Simulation summary

a 5-layer stack of WSe2 in AbA BcB AbA BaB AcA stacking (sites lettered from the bottom, anions in capitals) was studied in DFT (LDA) (remark: not checked against measurements), where its lattice constant (fixed at the lone layer's) equals 3.252 Å, its electrostatic potential step (vacuum above minus below) equals -67.5 mV and its out-of-plane 2D polarization (positive upward) equals -0.598 pC/m.
Within r²SCAN+rVV10, a 5-layer stack of WS2 in AbA BaB AbA BaB AbA stacking (sites lettered from the bottom, anions in capitals) is found to have a lattice constant (fixed at the lone layer's) of 3.173 Å.
Within optB86b-vdW, a 4-layer stack of MoS2 in AbA BcB AbA BcB stacking (sites lettered from the bottom, anions in capitals) (remark: not checked against measurements) is found to have a lattice constant (fixed at the lone layer's) of 3.161 Å, an interlayer binding energy (per interface) of 25.22 meV/Å², an electrostatic potential step (vacuum above minus below) of -59.2 mV and an out-of-plane 2D polarization (positive upward) of -0.524 pC/m.
Within DFT (LDA), a 4-layer stack of BN in Ab Bc Ab Ba stacking (sites labeled bottom to top, uppercase for anions and lowercase for cations) (remark: not checked against measurements) is found to have a lattice constant (fixed at the lone layer's) of 2.489 Å, an electrostatic potential step (vacuum above minus below) of -0.1 mV and an out-of-plane 2D polarization (positive upward) of -0.001 pC/m.